Computed values

MACE-MPA-0 (machine-learned potential) gives Ge3Mn2PdSc3(010) [Amm2, No. 38] (slab thickness = 11.3 Å) (remark: not the ground state) a surface energy of 1.6 J/m2.

HSE06 gives Se2TeY2(100) [Immm, No. 71] (slab thickness = 8.4 Å) a surface energy of 0.8 J/m2.

PET-MAD-S 1.6+D3(BJ) (machine-learned potential) predicts that HgS2SeZn2(11-20) [P3m1, No. 156] (slab thickness = 9.9 Å) has a surface energy of 0.5 J/m2.

optB88-vdW gives HfIrSn(110) [F-43m, No. 216] (slab thickness = 8.9 Å) (remark: doubtful: it includes the strain energy of another functional's geometry) a surface energy of 1.7 J/m2.

PBEsol gives Cs2Ge3Te5(010) [C2/m, No. 12] (slab thickness = 6.5 Å) a surface energy of 0.2 J/m2.

r2SCAN gives Ba2LiO6Ru(110) [Fm-3m, No. 225] (slab thickness = 11.3 Å) a surface energy of 0.7 J/m2.

r2SCAN predicts that AgCaGeNi(100) [P4/nmm, No. 129] (slab thickness = 9.8 Å) has a surface energy of 0.8 J/m2.

LDA predicts that NiPdTe(010) [Pnma, No. 62] (slab thickness = 7.5 Å) (remark: doubtful: it includes the strain energy of another functional's geometry) has a surface energy of 1.3 J/m2.

PET-MAD-S 1.6 (machine-learned potential) predicts that LaS2Y(11-20) [R-3m, No. 166] (slab thickness = 7.9 Å) has a surface energy of 1.2 J/m2.

EAM (force field) predicts that Ta4TiW5(101) [P4/mmm, No. 123] (slab thickness = 9.4 Å) has a surface energy of 2.6 J/m2.

PBEsol predicts that LiSe2TlZn(110) [C2/m, No. 12] (slab thickness = 11.6 Å) has a surface energy of 0.5 J/m2.

PET-MAD-S 1.6 (machine-learned potential) gives the (010) surface of RbO3 [P21/c] (8.5 Å film) a surface energy of 0.2 J/m2.

optB88-vdW predicts that Ir2Ni(001) [Immm, No. 71] (slab thickness = 11.7 Å) (remark: doubtful: it includes the strain energy of another functional's geometry) has a surface energy of 3.6 J/m2.

r2SCAN+rVV10 gives GaMnNiRh(110) [F-43m, No. 216] (slab thickness = 4.2 Å) (remark: doubtful: it includes the strain energy of another functional's geometry) a surface energy of 2.0 J/m2.

r2SCAN gives InPd2Zr(110) [Fm-3m, No. 225] (slab thickness = 6.9 Å) a surface energy of 1.4 J/m2.

HSE06 predicts that Al2GaMg2(100) [P2/m, No. 10] (slab thickness = 13.0 Å) (remark: doubtful: it includes the strain energy of another functional's geometry) has a surface energy of 0.8 J/m2.

r2SCAN gives the (110) surface of Rh8Ni [I4/mmm] (16.9 Å film) a surface energy of 2.6 J/m2.

PBEsol gives Cl6K2LiSc(100) [I4/m, No. 87] (slab thickness = 10.3 Å) a surface energy of 0.3 J/m2.

PBEsol predicts that Ca2GeRhSn(010) [C2/m, No. 12] (slab thickness = 4.4 Å) has a surface energy of 1.1 J/m2.

r2SCAN gives Au2Zn4Zr3(001) [C2/m, No. 12] (slab thickness = 14.0 Å) a surface energy of 1.4 J/m2.

HISS predicts that CN2Ti2V(110) [I4/mmm, No. 139] (slab thickness = 8.3 Å) (remark: doubtful: it includes the strain energy of another functional's geometry) has a surface energy of 1.6 J/m2.

rev-vdW-DF2 gives CMoNbRu(11-20) [P-6m2, No. 187] (slab thickness = 7.5 Å) (remark: doubtful: it includes the strain energy of another functional's geometry) a surface energy of 2.9 J/m2.

PET-OMat-S+D3(BJ) (machine-learned potential) predicts that BKS2(11-20) [R-3c, No. 167] (slab thickness = 7.8 Å) has a surface energy of 0.3 J/m2.

r2SCAN+rVV10 gives CoSn2(101) [I4/mcm, No. 140] (slab thickness = 10.2 Å) (remark: doubtful: it includes the strain energy of another functional's geometry) a surface energy of 1.0 J/m2.

SevenNet-0 (machine-learned potential) gives the (100) surface of CaScTiPt2 [I-4m2] (10.9 Å film) a surface energy of 0.9 J/m2.

HISS predicts that Ag2Br2Cl3Cs3(100) [I4/mmm, No. 139] (slab thickness = 5.1 Å) (remark: doubtful: it includes the strain energy of another functional's geometry) has a surface energy of 0.1 J/m2.

PBEsol predicts that CoMn5(100) [Cmmm, No. 65] (slab thickness = 7.0 Å) (remark: doubtful) has a surface energy of 3.7 J/m2.

LDA gives AsGa5N2P2(100) [Imm2, No. 44] (slab thickness = 5.5 Å) (remark: doubtful: it includes the strain energy of another functional's geometry) a surface energy of 1.1 J/m2.

HISS+SOC gives SbY2(100) [P4/nmm, No. 129] (slab thickness = 8.8 Å) (remark: doubtful: it includes the strain energy of another functional's geometry) a surface energy of 1.0 J/m2.

r2SCAN predicts that Al3Cu2Rh(11-20) [P-3m1, No. 164] (slab thickness = 6.3 Å) has a surface energy of 1.4 J/m2.

BEEF-vdW gives BaGa4Ir2Pd(11-20) [R-3m, No. 166] (slab thickness = 10.6 Å) (remark: doubtful: it includes the strain energy of another functional's geometry) a surface energy of 1.0 J/m2.

HSE06 gives Mo2Nb6Ta(100) [C2/m, No. 12] (slab thickness = 4.9 Å) (remark: doubtful: it includes the strain energy of another functional's geometry) a surface energy of 2.9 J/m2.